{"compound": "isolated He⁰–As⁰ atom pair", "system": "lowest electronic state found, head-on collision, by centre-of-mass energy", "method": "scalar-relativistic MP2", "remark": "not checked against measurements", "distance of closest approach r_0 at E = 1 eV [Å]": 2.010, "distance of closest approach r_0 at E = 3 eV [Å]": 1.522, "distance of closest approach r_0 at E = 10 eV [Å]": 1.075, "distance of closest approach r_0 at E = 30 eV [Å]": 0.829, "distance of closest approach r_0 at E = 100 eV [Å]": 0.590, "distance of closest approach r_0 at E = 300 eV [Å]": 0.3883}
{"compound": "isolated Co⁰–Sr⁰ atom pair", "system": "lowest electronic state found, head-on collision, by centre-of-mass energy", "method": "scalar-relativistic Hartree-Fock", "remark": "not checked against measurements", "distance of closest approach r_0 at E = 10 eV [Å]": 1.673, "distance of closest approach r_0 at E = 30 eV [Å]": 1.309, "distance of closest approach r_0 at E = 100 eV [Å]": 1.018, "distance of closest approach r_0 at E = 300 eV [Å]": 0.803, "distance of closest approach r_0 at E = 1000 eV [Å]": 0.588, "distance of closest approach r_0 at E = 3000 eV [Å]": 0.4078}
{"compound": "an isolated pair of neutral Ar and Fe atoms", "system": "lowest electronic state found, head-on collision, by centre-of-mass energy", "method": "scalar-relativistic PBE0", "remark": "not checked against measurements", "distance of closest approach r_0 at E = 1 eV [Å]": 2.145, "distance of closest approach r_0 at E = 3 eV [Å]": 1.802, "distance of closest approach r_0 at E = 10 eV [Å]": 1.485, "distance of closest approach r_0 at E = 30 eV [Å]": 1.205, "distance of closest approach r_0 at E = 100 eV [Å]": 0.908, "distance of closest approach r_0 at E = 300 eV [Å]": 0.693}
{"compound": "isolated Ne⁰–In⁰ atom pair", "system": "lowest electronic state found, head-on collision, by centre-of-mass energy", "method": "scalar-relativistic MP2", "remark": "not checked against measurements", "distance of closest approach r_0 at E = 1 eV [Å]": 2.102, "distance of closest approach r_0 at E = 3 eV [Å]": 1.792, "distance of closest approach r_0 at E = 10 eV [Å]": 1.487, "distance of closest approach r_0 at E = 30 eV [Å]": 1.237, "distance of closest approach r_0 at E = 100 eV [Å]": 0.972, "distance of closest approach r_0 at E = 300 eV [Å]": 0.720}